{"formula": "Cl–H bond scission in adsorbed HCl on Mo(110) with a Cl precoverage of 5.3 × 10^14 cm⁻²", "case": "lateral cell area: 1.12 nm²", "xc": "rev-vdW-DF2", "remark": "the saddle is mainly another motion than the bond's breaking", "d_TS(Cl-H), breaking bond [Å]": 1.32, "magnitude of the imaginary frequency at the transition state in the rigid-slab approximation [1/cm]": 239, "net atomic Bader charges summed over the adsorbate in the transition state [e]": -0.02, "ZPVE correction to the forward barrier height [eV]": -0.03}